Computed values

Task: estimate the r²SCAN+rVV10 result for Sn5GeAs6 (Cm) (remark: doubtful: it includes the strain energy of another functional's geometry).
Answer: mixing enthalpy with respect to C2/m GeAs and C2/m SnAs 8.036 meV per atom